{"compound": "Rh2CoAl3", "space_group": "P4/mmm", "system": "(101) surface, 11.1 Å film", "method": "vdW-DF2", "density of states within about 0.2 eV of the Fermi level [states/eV per atom]": 0.396, "largest spin moment on one atom [μB]": 0.000}